Computed values

At the GGA-PBEsol level, Mg3HgO4 in P4/mmm shows a K_0 of 142 GPa.
According to r²SCAN, Ta2Li in #11 (under 5 GPa pressure) has a N(E) within ~0.2 eV of E_F of 0.912 states/eV per atom.
At the PET-OMAD-S (machine-learned potential) level, ZnNbF6 in #149 (remark: without LO-TO splitting) shows a highest Γ-point phonon frequency of 599 cm⁻¹.
At the HSE06+BSE level, tin tetrahydride in #15 (under 1 GPa pressure) shows an E_B of the lowest-lying direct exciton of 0.804 eV and an index of refraction at 589 nm (excitons included) of 1.998.